Calculated properties

r2SCAN+rVV10 run on α-cristobalite SiO2(101) surface with a single-silanol density of 4.9 nm⁻², reaction O-Zr(NMe2)3* + NH3 → O-Zr(NH2)(NMe2)2* + HNMe2 (co-reactant's ligand exchange; following O-H* + Zr(NMe2)4 → O-Zr(NMe2)3* + HNMe2; the grafted Zr is bonded to one O and one OH of the surface), A = 1.63 nm² per surface cell (remark: this method missed its lab check on barriers; a barrierless path may exist; a lower path may exist; other bonds change too) finished: reverse barrier (from the adsorbed products) = 2.24 eV
rev-vdW-DF2//r2SCAN+rVV10 run on H-terminated Si0.5Ge0.5(100)-(2×1) surface with one H per dimer atom, etch step (*Ge)(*GeH)(*Si)SiF + HF(g) + H2O(g) → (*Ge)(*Si)SiF2 + *GeH2 + H2O(g) (HF breaking the Si-Ge dimer bond, with H2O as the proton's relay), initial bond lengths at one Si site: Si–F 1.61 Å, Si–Si 2.36 Å, Si–Ge 2.39 and 2.45 Å, cell area 1.22 nm² (remark: r2SCAN+rVV10 missed its lab check on barriers; a higher saddle may lie on the way; a lower path may exist; one random arrangement of the alloy; the saddle covers only a later part of the step; the saddle covers only part of the step) finished: reverse barrier (from the adsorbed products) = 1.56 eV
rev-vdW-DF2//r2SCAN+rVV10 run on Si(100)(2×1) with two H atoms per dimer (one on each Si), etch step (*Si)SiBr3 → *SiBr + SiBr2(g) (SiBr2 leaving; once the site has reacted with 2 HBr), simulation cell of 1.18 nm² (remark: r2SCAN+rVV10 missed its lab check on barriers; may include the relief of strain in an etched pit; the saddle may be that of another motion) finished: reverse barrier (from the adsorbed products) = 0.15 eV